Task: estimate the DFT (PBEsol) result for trigonal CdMg$_{2}$Se$_{6}$Zn$_{3}$ (P3m1, trigonal).
Answer: calculated band-gap energy 1.21 eV